Simulation summary

Within DD-PBE0 on HSE06 geometries, a Si dopant on a Sn site in rutile stannic oxide (charge +1, spin 1/2, about C2v symmetry, nucleus: Sn with 6 O at 2.03 to 2.24 Å, 2.24 Å from the atom with the most spin, mean of 2 alike) (remark: the isotropic part lacks core polarization) is found to have a ¹¹⁹Sn isotropic hyperfine parameter of 101 MHz and an A_dip(¹¹⁹Sn) (A∥ = A_iso + 2A_dip) of 6.04 MHz.